DFT results

Task: estimate the PBEsol result for the band of the umbrella of SiH3 bonded to Ge (one mode per cell) at the reacting site after the step SiH4(g) → SiH3* + H* (at two bonded surface atoms (bare Ge and bare Ge)) on otherwise H-passivated (110) surface of Si (lateral cell size 1.3 nm²) (remark: not checked against measurements; the product may have lower forms).
Answer: per-cell infrared absorption intensity for light polarized normal to the surface 91 km/mol

Q: What does PBEsol give for the band of the O-H stretch of OH bonded to two Al (one mode per cell) at the reacting site after the step O-H* + MoOCl4 → O-MoOCl3* + HCl on hydroxylated α-Al<sub>2</sub>O<sub>3</sub>(0001) (15.3 bridging OH/nm²) (lateral cell size 1.4 nm²) (remark: not checked against measurements; the product may have lower forms)?
A: The per-cell infrared absorption intensity for light polarized normal to the surface is 10 km/mol.

Task: estimate the PBEsol result for the band of the bend of OH bonded to Si (mixed with the Si-O stretch of OH bonded to Si; the lower in wavenumber of 2 such; 3 modes per cell) at the reacting site before the step O-H* + Si(nPr)Cl3 → O-Si(nPr)Cl2* + HCl on α-cristobalite SiO<sub>2</sub>(101) slab bearing 4.9 single silanols (≡Si-OH) per square nanometer of surface (lateral cell size 1.6 nm²) (remark: not checked against measurements; rough, from few k-points).
Answer: in-plane IR intensity per cell (x + y) 250 km/mol

Q: What does PBEsol give for the band of the Si-N stretch of NH2 bonded to Si (mixed with the motion of the slab's own bonds; 4 modes per cell) at the reacting site before the step N-H* + MoF6 → N-MoF5* + HF on β-Si<sub>3</sub>N<sub>4</sub>(0001) covered with NH<sub>2</sub> (6.0 nm⁻²) and NH (6.0 nm⁻²) (lateral cell size 1.5 nm²) (remark: not checked against measurements)?
A: The per-cell infrared absorption intensity for light polarized normal to the surface is 6.4 km/mol.